Computed values

C₃ClN [P2₁/m], P = 3 GPa by HSE06+D3 => cell length a 4.700 Å, lattice constant b 5.614 Å, length of lattice vector c 5.843 Å, density 1.866 g/cm^3, average nearest-neighbor distance 1.264 Å, shortest C–neighbor distance in the first coordination shell 1.159 Å
MgLi₂SiTe₄ [I4̄2m] by PBEsol => bulk elastic modulus 29 GPa